DFT results

Calculations on Fe on Ga's site next to Ge on Ga's site in wurtzite GaN in P63mc (charge +1, spin 5/2, about Cs symmetry, nucleus: Ge with 4 N at 1.88 Å, part of the defect, 3.2 Å from the atom with the most spin) with DD-PBE0 on HSE06 geometries (remark: the isotropic part lacks core polarization) yield a ⁷³Ge Fermi contact hyperfine interaction of -1.09 MHz and an anisotropic ⁷³Ge hyperfine coupling constant b (A∥ = a + 2b) of -0.14 MHz.